formula; symmetry; system; theory; remark; result; measured
strontium nitride fluoride; -; slab cut parallel to the (001) plane, roughly 13 Å in thickness, outermost F sites occupied by Br; hybrid DFT (HSE06); -; calculated smallest direct gap 2.110 eV; -
RuRhAl12; Amm2, no. 38; neutral point defect Rh_i, pure-element reservoirs, 28-atom supercell; DFT (r2SCAN); doubtful: it includes the strain energy of another functional's geometry; formation energy -1.17 eV; -
(11-20)-oriented ordered Cs0.2Rb0.8I surface; R-3m, no. 166; 7.8 Å thick layer; DFT (r2SCAN); -; surface energy 0.18 J/m2; -
Zr6PtIn; Pm-3, no. 200; neutral point defect V_In, periodic cell with 32 atoms; OFR2; -; density of states within about 0.4 eV of the Fermi level 1.123 states/eV per atom; -
kappa-Zr9Mo4O3; -; point defect Ta_Zr (14-fold site), 1 of 18 replaced; DFT (r2SCAN); -; density of states within about 0.4 eV of the Fermi level 0.637 states/eV per atom; -
SrCr4Se8; R-3m, no. 166; Cr-site vanadium (site 1 of 2), 1 of 8 replaced; DFT (PBEsol); -; "density of states within about 0.4 eV of the Fermi level 0.419 states/eV per atom; spin polarisation near the Fermi level 75.26 %; net spin moment of the cell 19.27 μB; largest spin moment on one atom 2.685 μB"; -
ZrS2Br2; -; point defect Cl_Br in a sheet, x_Cl = 3.57%; TASK; doubtful: the result may have an error that comes from the set-up or the analysis; electron affinity 4.24 eV; -
(110)-oriented manganese gallate surface; C2/m, no. 12; 14.3 Å thick layer; r²SCAN+rVV10; not the ground state; magnetic moment 0.71 μB/atom; -
Hg2ZnO3; Cmc21, no. 36; neutral point defect V_Zn, periodic cell with 36 atoms; hybrid DFT (HSE06); -; "calculated gap between filled and empty levels 0.137 eV; largest spin moment on one atom 0.540 μB"; -
TeP2O6F2; P-3, no. 147; neutral point defect V_F, periodic cell with 33 atoms; r²SCAN+D3(BJ); -; "net spin moment of the cell 1 μB; largest spin moment on one atom 0.263 μB"; -
Sr5MgIn4; P4/mmm; (110) surface, 11.4 Å film; HSE12s; doubtful: it includes the strain energy of another functional's geometry; surface energy 0.53 J/m2; -
HfPt2Au; P4/mmm; -; DFT (PBEsol); -; formation energy -0.82 eV/atom; -
BaSrPt; F-43m, no. 216; point defect Co_Pt, 1 of 8 replaced; DFT (r2SCAN); -; "lattice constant a 7.502 Å; mean distance from the doped site to its 8 nearest neighbours 3.219 Å; change in volume per atom -1.101 %"; -
Zr3O; P-31c, no. 163; -; DFT (r2SCAN); -; density of states within about 0.4 eV of the Fermi level 0.496 states/eV per atom; -
(100)-oriented Pb4SnSSe4 surface; I4/m, no. 87; 14.3 Å thick layer; N12-SX; -; calculated band gap 0.91 eV; -
magnesium oxide; Ibam, no. 72; point defect P_O (site 2 of 3), 1 of 24 replaced; DFT (r2SCAN); -; net spin moment of the cell 1 μB; -
Ru3FeGa2; P4/mmm, no. 123; point defect Os_Fe, 1 of 4 replaced; PBEsol+DMFT; -; "largest lasting moment of a d shell in the paramagnet 2.434 μB; largest instantaneous moment of a d shell 2.728 μB"; -
Hf3Zr3MnSn2; P-62m, no. 189; -; DFT (PBEsol); -; bulk modulus 119 GPa; -
ordered GaP0.5As0.5; Pmc21, no. 26; -; DFT (r2SCAN); -; "shear modulus (Hill average) 52.19 GPa; Young's modulus (Hill average) 128.6 GPa; Poisson's ratio (Hill average) 0.232; Vickers hardness (empirical estimate) 7.881 GPa; longitudinal speed of sound in a polycrystal 5.610 km/s; transverse speed of sound in a polycrystal 3.315 km/s"; -
(10-11)-oriented AgAsO3 surface; R-3, no. 148; 12.4 Å thick layer; HISS; -; calculated smallest direct gap 3.396 eV; -
Zr5Sn3C; P63/mcm, no. 193; neutral point defect V_Zr (8-fold site), periodic cell with 36 atoms; SOGGA11; doubtful: the average over energy may be far from the value at the Fermi level itself, and can even change the other way; density of states within about 0.4 eV of the Fermi level 0.565 states/eV per atom; -
Ga2Al2NP3; Pm, no. 6; point defect O_N (next to 2 Al and 2 Ga), 1 of 4 replaced; DFT (r2SCAN); -; "lattice constant a 7.422 Å; lattice constant b 3.790 Å; lattice constant c 10.32 Å; change in volume per atom 2.491 %"; -
D019 Fe3Ga; -; -; MS-B86bl; -; "density of states within about 0.4 eV of the Fermi level 0.630 states/eV per atom; spin polarisation near the Fermi level -37.75 %; largest spin moment on one atom 2.401 μB"; Fe3Ga (Fm-3m): ordered moment = 1.5 μB (for Fe, 298 K, site A)
Ti2TaRu6Al3; P-3m1, no. 164; neutral point defect V_Al (site 1 of 2), periodic cell with 36 atoms; DFT (PBEsol); -; density of states within about 0.4 eV of the Fermi level 0.744 states/eV per atom; -